Simulation summary

According to harmonic transition-state theory on rev-vdW-DF2, the reaction PF3* → PF2* + F* on Si-terminated hexagonal MoSi2(10-11) (remark: this method missed its lab check on barriers; the surface itself rearranges) has a 300 °C reverse rate constant per site at unit coverages, log10(k/s⁻¹) of 1.9. At the harmonic transition-state theory on r2SCAN+rVV10//rev-vdW-DF2 level, the dissociation of SiH$_{2}$OC(CF$_{3}$)(CHC(CF$_{3}$)(O))* into hfac* and SiH$_{2}$* on the Rh(111) surface (hfac: hexafluoroacetylacetonate) (remark: the same calculation in rev-vdW-DF2 missed its lab check on barriers; a bond is so stretched that an adsorbate may be little more than its pieces; only an estimate, as no saddle converged; the slab's lower magnetic state isn't used; a reactant or product has no intact minimum) shows a 300 °C reverse rate constant per site at unit coverages, log10(k/s⁻¹) of 2.4. At the harmonic transition-state theory on RPBE//rev-vdW-DF2 level, Zn(C$_{2}$H$_{5}$)$_{2}$F(ads) → Zn(C$_{2}$H$_{5}$)F(ads) + C$_{2}$H$_{5}$(ads) on Mo(110) (remark: only an estimate, as no saddle converged) shows a 300 °C reverse rate constant per site at unit coverages, log10(k/s⁻¹) of 9.4. At the harmonic transition-state theory on optB88-vdW//rev-vdW-DF2 level, the TiSi$_{2}$(111) surface reaction Si$_{3}$H$_{8}$* → SiH$_{3}$SiH$_{2}$SiH$_{2}$* + H* (C54 structure, Si-terminated slab, 10.3 at./nm² of preadsorbed Cl) (slab cell with a surface area of 1.36 nm²) (remark: the same calculation in rev-vdW-DF2 missed its lab check on clean surfaces' barriers; the surface itself rearranges; the layer rearranges into a lower form than its reference; an adsorbed state may be short-lived; the layer has a lower arrangement that the search missed; counts from the reactant's rearranged layer; the top may be too high, as its layer is in a higher form than the reactant's; may include a further rebuilding of the surface) shows a 300 °C reverse rate constant per site at unit coverages, log10(k/s⁻¹) of -1.6. According to harmonic transition-state theory on RPBE//rev-vdW-DF2, RuH(PF$_{3}$)$_{3}$(ads) → RuH(PF$_{3}$)$_{2}$(ads) + PF$_{3}$(ads) on Ru(0001) (remark: a bond is so stretched that an adsorbate may be little more than its pieces; a ligand is bound by another atom than usual; an earlier saddle may be higher) has a 300 °C reverse rate constant per site at unit coverages, log10(k/s⁻¹) of 5.1. At the harmonic transition-state theory on rev-vdW-DF2 level, the reaction MoI2* → MoI* + I* on Mo/N-terminated β-Mo2N(001) (remark: this method missed its lab check on barriers) shows a 300 °C reverse rate constant per site at unit coverages, log10(k/s⁻¹) of 10.4. At the harmonic transition-state theory on r2SCAN+rVV10//rev-vdW-DF2 level, the elementary step AlH$_{2}$* + CoCl$_{2}$* → AlH$_{2}$Cl* + CoCl* on Al/Co-terminated CoAl(110) (remark: the same calculation in rev-vdW-DF2 missed its lab check on barriers; the energy of spin polarization is rev-vdW-DF2's; the program warned about an electronic state; may be too high, as its change with spin is borrowed; the saddle is only one stage's, and another may be higher; DFT didn't follow the whole path; the slab's lower magnetic state isn't used) shows a 300 °C reverse rate constant per site at unit coverages, log10(k/s⁻¹) of 0.5.